compound; case; theory; net charge of the first reactant fragment from Hirshfeld population analysis [e]
the product complex of the gas-phase ligand exchange MoH2(O)Cl2 + AlH3 → MoH3(O)Cl + AlH2Cl; singlet; ωB97X-V; -0.09